Computed values

Task: estimate the a photodiode's simulation (drift-diffusion, with HSE06's gap and AMSET on r2SCAN's bands) result for orthorhombic YLaO3 (space group #62) (wavelength: 160, thickness: 2000, diameter: 50, bias: 3, gap: HSE06, bands: semilocal).
Answer: quantum efficiency at a wavelength of 160 nm 100 %

Q: What does a photodiode's simulation (drift-diffusion, with HSE06's gap and AMSET on r2SCAN's bands) give for monoclinic ScOF (space group #14) (wavelength: 160, thickness: 2000, diameter: 50, bias: 3, gap: HSE06, bands: semilocal)?
A: The quantum efficiency at a wavelength of 160 nm is 100 %.